First-principles data

[DFT-r2SCAN] WSi2 (space group I4/mmm, no. 139), C11b crystal, stretched in the [111] direction, cell otherwise free to relax (remark: past the first instability in r2SCAN): shortest Si-Si distance (among the unstrained crystal's neighbours, at the highest stress) = 2.59 Å, longest Si-Si distance (among the unstrained crystal's neighbours, at the highest stress) = 3.08 Å, shortest W-Si distance (among the unstrained crystal's neighbours, at the highest stress) = 2.56 Å, longest W-Si distance (among the unstrained crystal's neighbours, at the highest stress) = 3.02 Å